Simulation summary

r2SCAN+rVV10 run on BiAsSe [Pnma] finished: density = 7.60 g/cm³, energy above competing phases = 62 meV/atom, cohesive energy = 2.96 eV/atom, states at Fermi level = 0.02 per eV per atom
r²SCAN run on MgRu30Zn4Si [P-1] finished: density = 11.30 g/cm³, energy above competing phases = 72 meV/atom, cohesive energy = 5.59 eV/atom, states at Fermi level = 0.71 per eV per atom
r²SCAN run on Pb12Ti11TcO36 [P4mm] finished: density = 7.90 g/cm³, energy above competing phases = 8 meV/atom, cohesive energy = 5.68 eV/atom
r2SCAN+U run on wolframite-type magnesium molybdate finished: density = 4.69 g/cm³, energy above competing phases = -45 meV/atom
r²SCAN run on CaTa2O6 [Pbcn] finished: density = 7.28 g/cm³, energy above competing phases = 24 meV/atom, cohesive energy = 7.13 eV/atom
r2SCAN+rVV10 run on ZnBeS2 [P41212] finished: density = 3.30 g/cm³, energy above competing phases = 72 meV/atom, cohesive energy = 3.96 eV/atom
r2SCAN+U run on aluminium orthovanadate [I-4] finished: density = 1.94 g/cm³, energy above competing phases = 40 meV/atom
r2SCAN+rVV10 run on Li2GeSe3 [Cmc21] finished: density = 3.81 g/cm³, energy above competing phases = 1 meV/atom, cohesive energy = 3.46 eV/atom
r2SCAN+rVV10 run on BaMgTe2 [I-42d] finished: density = 4.73 g/cm³, energy above competing phases = 114 meV/atom, cohesive energy = 3.72 eV/atom
r2SCAN+rVV10 run on LiCa2IBr2ClF [P21/m] finished: density = 3.53 g/cm³, energy above competing phases = 98 meV/atom, cohesive energy = 4.04 eV/atom
r²SCAN run on ScTiN2 [P4/nmm] finished: density = 4.83 g/cm³, energy above competing phases = 30 meV/atom, cohesive energy = 6.61 eV/atom, states at Fermi level = 0.30 per eV per atom
r²SCAN run on BAs3N [P312] finished: density = 3.64 g/cm³, energy above competing phases = 58 meV/atom, cohesive energy = 4.41 eV/atom
r²SCAN run on Ni3CuC [Pm-3m] finished: density = 8.18 g/cm³, energy above competing phases = 125 meV/atom, cohesive energy = 4.96 eV/atom, states at Fermi level = 0.55 per eV per atom
r²SCAN run on AgCr2Se4 [R-3m] finished: density = 5.54 g/cm³, energy above competing phases = 46 meV/atom, cohesive energy = 3.46 eV/atom, states at Fermi level = 0.37 per eV per atom
r²SCAN run on GaZr2SiTe2 [P-4m2] finished: density = 6.30 g/cm³, energy above competing phases = 60 meV/atom, cohesive energy = 4.73 eV/atom, states at Fermi level = 0.24 per eV per atom
r²SCAN run on ScGaWO6 [C2/c] finished: density = 6.43 g/cm³, cohesive energy = 6.17 eV/atom
r²SCAN run on Cu4Hf3O8 [R-3m] finished: density = 7.30 g/cm³, energy above competing phases = 194 meV/atom, cohesive energy = 6.12 eV/atom
r2SCAN+rVV10 run on rubidium perrhenate [Pnma] finished: density = 5.33 g/cm³, energy above competing phases = 7 meV/atom, cohesive energy = 5.42 eV/atom; vs expt.: RbReO4 (H0_4, I41/a): density = 4.99 g/cm³
r²SCAN run on Al32AsP31 [P-43m] finished: density = 2.39 g/cm³, energy above competing phases = 1 meV/atom, cohesive energy = 4.22 eV/atom
GGA-PBEsol run on HfMo7N12 [Cm] finished: density = 7.62 g/cm³, energy above competing phases = 46 meV/atom, states at Fermi level = 0.22 per eV per atom
r²SCAN run on Ca2PaN3 [C2/c] finished: density = 6.43 g/cm³, energy above competing phases = 8 meV/atom, cohesive energy = 5.82 eV/atom
r²SCAN run on LiCu5Mg3Zn4Al4Se16 [P1] finished: density = 4.59 g/cm³, energy above competing phases = 33 meV/atom, cohesive energy = 3.52 eV/atom
r²SCAN run on Hf2AuC [Cmcm] finished: density = 14.65 g/cm³, energy above competing phases = 5 meV/atom, cohesive energy = 6.78 eV/atom, states at Fermi level = 0.50 per eV per atom
r2SCAN+rVV10 run on Zr2N2Te [I4/mmm] finished: density = 6.49 g/cm³, energy above competing phases = 76 meV/atom, cohesive energy = 6.44 eV/atom
r2SCAN+rVV10 run on Pb4TeBr6 [Imm2] finished: density = 7.04 g/cm³, energy above competing phases = 28 meV/atom, cohesive energy = 3.07 eV/atom
r2SCAN+rVV10 run on Na2AgSbS4 [I-4] finished: density = 3.48 g/cm³, cohesive energy = 3.22 eV/atom
r2SCAN+U run on AlTiO3 [Cc] finished: density = 4.24 g/cm³, energy above competing phases = 55 meV/atom
GGA-PBEsol run on Li4MgPd4Cu [Cmmm] finished: density = 6.52 g/cm³, energy above competing phases = 34 meV/atom, states at Fermi level = 0.24 per eV per atom
r2SCAN+rVV10 run on Zr2HSe [P4/nmm] finished: density = 6.59 g/cm³, energy above competing phases = 74 meV/atom, cohesive energy = 5.23 eV/atom, states at Fermi level = 0.31 per eV per atom
r2SCAN+rVV10 run on In2SiS3 [P-1] finished: density = 3.91 g/cm³, energy above competing phases = 90 meV/atom, cohesive energy = 3.79 eV/atom
r²SCAN run on Cu3GeS4 [I-42m] finished: density = 4.53 g/cm³, energy above competing phases = -17 meV/atom, cohesive energy = 3.85 eV/atom, states at Fermi level = 0.59 per eV per atom
r²SCAN run on Co4Ru2OsGa5 [P4/mmm] finished: density = 10.98 g/cm³, energy above competing phases = 103 meV/atom, cohesive energy = 4.63 eV/atom, states at Fermi level = 0.42 per eV per atom